Simulation summary

r2SCAN predicts that Tm2O3 (C2/m) (remark: 4f levels left out) has an energy above hull (E_hull) of 38 meV per atom and a calculated density of 9.93 g cm⁻³. In experiments on Tm2O3 (Ia-3), the density is 8.9 g/cm³.
r2SCAN predicts that Mg6Pd5Sn (Immm) has a worst-axis resistivity scaling figure of merit ρ0 × λ of 13.9 ×10⁻¹⁶ Ω m².
r2SCAN with spin–orbit coupling gives Li3CuTe2 (Ibam) an energy separation between the VBM and the split-off band of 0.59 eV, a magnitude of the valence-band spin splitting of 0.00 meV, a valence-band spin-splitting coefficient α of 0.00 eV Å, a SOC-induced conduction-band spin splitting of 0.00 meV and a spin-splitting coefficient α for conduction electrons of 0.00 eV Å.
r2SCAN predicts that monoclinic BaCeGeO5 (C2/c) has a calculated minimum vertical gap between the valence and conduction bands of 2.49 eV.
r2SCAN predicts that U2PN2 (P-3m1) has an ωp of 1.11 eV, an RMS Fermi velocity of 1.23 ×10⁵ m/s, an electrical resistivity times electron MFP of 52.4 ×10⁻¹⁶ Ω m², a lowest Drude plasma frequency of 1.06 eV, a plasma frequency along the direction where it is highest of 1.21 eV and an electrical resistivity times electron mean free path (ρ·λ) for transport along the best axis of 46.7 ×10⁻¹⁶ Ω m².
r2SCAN gives rhombohedral Mn2Ru4GaGe (R-3m) (remark: metallic, and in good metals electrons carry most of the heat) a bulk-to-shear modulus ratio of 1.76, a longitudinal wave velocity of 6.29 km s⁻¹, a shear sound velocity of 3.57 km s⁻¹, a vm of 3.97 km s⁻¹, a θ_Debye of 500 K and a minimum phonon thermal conductivity of 1.3 W/mK.
r2SCAN+rVV10 gives triclinic C12H10CuIN6 (P-1) a shortest N–H distance of 1.02 Å, a shortest C–H distance of 1.08 Å, a shortest C–N distance of 1.33 Å, a shortest Cu–N distance of 2.07 Å and a shortest Cu–I distance of 2.57 Å.
HSE06 predicts that hexagonal Sr5P3F (P63/mcm) has a calculated bandgap of 1.51 eV.